Simulation summary

formula  method  interface separation energy [J m-2]  minimum distance across the interface d_min [Å]  interface dipole [eV]
orthorhombic La2TiO5 (001) on tetragonal CuInS2 (110)  r2SCAN+rVV10  1.15  2.03  -2.07